First-principles data

We ran rev-vdW-DF2 on 1T-HfSe2 (space group P-3m1) (+1.12% shear, axes [11-20] and [1-100]) and found that its strain-induced change in total energy is 0.459 meV per atom and its τ is 0.533 GPa.
We ran Stillinger-Weber (force field) on HgCd3Se2Te2 (space group R3m) (-3% biaxial strain in the (10-10) plane) and found that its strain-induced change in total energy is 15.19 meV per atom and its mean in-plane stress (negative in compression) is -2.663 GPa.
When ZnPbSn2O6 (space group R3) is calculated with DFT-r2SCAN, the E_f is -1.61 eV per atom.
We ran DFT-HSE06 on MgB2GeO6 (space group R-3) (under 2 GPa pressure) and found that its computed band-gap energy is 6.72 eV.
We ran SCAN on B2 TiRu (space group Pm-3m) (+6.75% shear strain between [110] and [001]) and found that its reflectivity at 589 nm is 59.27 %, its index of refraction at 589 nm is 5.598, its Im(ñ) at 589 nm is 3.382, its index of refraction at 193 nm is 0.890 and its Im(ñ) at 193 nm is 2.930.
We ran DFT-PBEsol on Ag2PdF3Br (space group Amm2) and found that its E_f is -0.82 eV per atom.
We ran HSE12 on ZrSn2PtSe8 (space group P2/m) and found that its computed band-gap energy is 1.16 eV.
When Mg3CdF8 (space group Cmmm) ((100) biaxial strain, ε = +3%) is calculated with DFT (LDA), the effective mass of electrons is 0.54 m_e.
We ran DFT-HSE06 on MoPO5 (space group C2/c) (under 6 GPa pressure) and found that its largest on-site spin moment is 0.873 μ_B.
When C12H12S4 (space group P21/c) is calculated with DFT (LDA), the computed smallest direct gap is 1.372 eV.
We ran DFT-PBEsol on Y6WO12 (space group R-3) (uniaxial strain ε = +1% along [0001]) (remark: doubtful) and found that its effective mass of electrons is 5.08 m_e.
We ran PET-OMat-S (machine-learned potential) on Nb5Mn (space group P4/mmm) (uniaxial strain ε = -1% along [100]) and found that its V/N is 17.0 Å^3/atom.
We ran DFT-r2SCAN on Ca2NdRuO6 (space group Fm-3m) (remark: doubtful: the cell isn't fully relaxed) and found that its net spin moment is 0.27 μ_B/atom.
When Bi3SbO2S4 (space group Cm) (under 3 GPa pressure) is calculated with DFT-r2SCAN, the reciprocal of the direction-averaged inverse hole effective mass is 1.585 m_e.
When VSi4C5 (space group R3m) is calculated with MACE-MPA-0 (machine-learned potential), the elastic stiffness constant C44 is 84.32 GPa, the νH is 0.264, the aggregate compressional wave velocity VP is 10.09 km s⁻¹, the speed of sound (shear waves, polycrystal) is 5.710 km s⁻¹ and the elastic-constant Debye temperature TD is 855.8 K.
We ran AM05 on Ca2Ir4GaSi3 (space group P-4m2) and found that its computed band-gap energy is 0.00 eV.